Simulation summary

crystal; case; functional; G/A (ballistic) across (001) [×10¹⁵ S/m²]; G/A (ballistic) across (110) [×10¹⁵ S/m²]; G/A (ballistic) across (111) [×10¹⁵ S/m²]
Cr3Si-type Mo3Al; r2SCAN-relaxed structure; HSE06; 0.574; 0.498; 0.513